{"compound": "α-In2Se3-type monolayer of Ga2S3 at the transition state of uniform reversal with its dipole opposite to the polar form's", "system": "the polar form is taken with its fourfold metal below and sixfold above, in an applied vertical field D/ε0, positive upward, atoms held fixed", "method": "r2SCAN+rVV10", "remark": "not checked against measurements", "relative energy with respect to the polar structure at 2 V/nm [meV per 5-atom cell]": 69.15}
{"compound": "α-In2Se3-type monolayer of Ga2Se3 at the transition state of uniform reversal with its dipole like the polar form's", "system": "the polar form is taken with its fourfold metal below and sixfold above, in an applied vertical field D/ε0, positive upward, atoms held fixed", "method": "DFT-PBEsol", "remark": "not checked against measurements", "relative energy with respect to the polar structure at 2 V/nm [meV per 5-atom cell]": 67.69}